Calculated properties

| compound | symmetry | system | theory | remark | result |
|---|---|---|---|---|---|
| reaction CH* → C* + H* on Si/Ti-terminated C54-TiSi2(131) (axes a < b < c) | - | - | harmonic transition-state theory on rev-vdW-DF2 | this method missed its lab check on barriers; the surface itself rearranges | log10 of the reverse reaction rate per site in s⁻¹ at unit coverages and 300 °C 6.1 |
| a-In–Ga–Zn–O with cation ratio In:Ga:Zn = 1:3:6 | - | O atom (bonded to 2 Ga and 1 Zn at 1.82 to 2.04 Å) (the lower in coupling of 2 such), defect-free, melt-quenched sample 1 | LAK on r2SCAN geometries | such values missed their lab check; a learned potential made the glass | nuclear quadrupole coupling constant C_Q of ¹⁷O 4.61 MHz |
| InGaZnO$_4$ in a low-density amorphous state at 5.24 g/cm³ | - | In atom (bonded to 5 O; 3.01 Å from the defect) at interstitial H (charge +1; as a hydroxyl; nearest metals Ga at 2.5 Å, Zn at 2.7 Å, In at 2.9 Å, Ga at 3.0 Å and In at 3.0 Å) | HSE06 on r2SCAN geometries | such values missed their lab check, which had only other elements; a learned potential made the glass | indium-115 quadrupolar coupling C_Q -170 MHz |
| surface obtained from bare rutile TiO$_2$(110) by removing 7.8 O per nm² and incorporating 2 F for every O lost | - | surface unit cell of 1.15 nm² | HSE06//r2SCAN+rVV10 | a rebuilt layer, which a real surface needn't reach; sensitive to the slab's thickness | vacuum level offset between the modified and unmodified surfaces (modified minus unmodified), referenced to the bulk-like region of the slab 1.55 eV |
| cod/Rh(211) | - | 1.78 nm² cell, cod: 1,5-cyclooctadiene | optB88-vdW//rev-vdW-DF2 | not checked against measurements; a forced packing, past saturation | average binding energy per adsorbate at 3.4 per nm², with negative meaning bound -1.55 eV |
| non-crystalline SiO$_2$ with 4.1 surface OH groups per square nanometer | - | reaction O-H* + Hf(MeCp)2Me(OMe) → O-Hf(MeCp)2Me* + MeOH (Hf(MeCp)2Me(OMe) = methoxo(methyl)bis(methylcyclopentadienyl)hafnium) at a full inhibitor layer of (dimethylamino)trimethylsilane (bound by SiMe3(NMe2) + H* → SiC3H9* + C2H7N; 2.8 per nm²), 1.45 nm² surface unit cell, gas-phase pressure of 10 Pa | transition-state theory on HSE06-D3(BJ)//r2SCAN+rVV10 | not checked against measurements; a higher saddle may lie on the way; one patch of a glass that a learned potential made; the slab has a lower form; with estimated vibrations | Arrhenius parameter E$_a$ for the rate constant from the adsorbed state at 250 °C 3.27 eV; decadic logarithm of the rate coefficient in s⁻¹ for reaction out of the adsorbed state at 250 °C -21.4; log10 of the reactive sticking probability at 250 °C -33.7 |
| three-step thermal ALD of Ru on the Ru(0001) surface with sequential Ru(PF$_3$)$_5$, O$_3$ and H$_2$ exposures | - | doses: 10 Pa for 2 s then 100 Pa for 10 s then 100 Pa for 10 s, with 5 s purges | a mean-field microkinetic model on RPBE//rev-vdW-DF2 (worse than guessing on published processes) | this model missed its lab check; no growth of Ru, with solid RuO2 favoured; that may be false, as this functional puts deposition too far uphill | net Ru GPC at 100 °C 0.00 atoms/nm² |
| monoclinic ZrO2 | P21/c | Re on Zr's site, net spin 0 μB at charge -3 and 1 μB at charge -4, in a metastable form at charge -3 | r²SCAN | one charge is never the lowest (negative U); a lower electronic state was found; the host also self-traps holes; such values missed their lab check | emission FWHM at 0 K for hole capture in charge state -4 0.47 eV |
| RuSi | Pm-3m | F trapped at a vacancy of Ru, F next to 3 Si and 1 Ru | r²SCAN | not checked against measurements | E$_b$ of interstitial F to the vacancy (no ZPE, E$_b$ > 0 for attraction) 2.70 eV; ZPE-corrected binding energy of interstitial fluorine to the vacancy (positive for attraction) 2.73 eV |
| a shorted capacitor of wurtzite Al0.67Sc0.33N (0001) between Pt(111) electrodes | - | 8 cation planes thick, ordered alloy with zigzag chains of the rarer cation, fcc Pt strained to fit the film, abrupt single-domain model, with Al in place of all the outermost cations at its top interface, polarized toward the top interface | TASK on r2SCAN+rVV10 geometries | not checked against measurements | out-of-plane electric field in the film (negative when opposite to the polarization) 1.1 MV/cm |
| Cd-doped m-Hf$_{0.5}$Zr$_{0.5}$O$_2$ (P21/c), 3.12 cat% Cd, with 1.56% compensating O vacancies | - | zero pressure, one Zr$_{16}$Hf$_{15}$CdO$_{63}$ SQS | GGA-PBEsol | - | mean static k value at fixed strain 19.3; ε$_{min}$^S (static, smallest principal value) 16.0; ε$_2$^S (static, ε$_1$^S ≤ ε$_2$^S ≤ ε$_3$^S, principal values) 20.2; largest principal static dielectric constant at fixed strain 21.7 |
| acetic acid adsorbed on β-Si3N4(0001) with 6.0 OH and 6.0 NH per nm² | - | molecular adsorption, coverage 0.67 nm⁻² | r2SCAN+rVV10 | the surface is metastable, as it has a lower form | slab deformation energy 0.22 eV; adsorbate preparation energy 0.05 eV; interaction energy (E$_{int}$) of the distorted fragments, adsorbate and surface -1.10 eV; nonlocal vdW term of the adsorption energy -0.20 eV |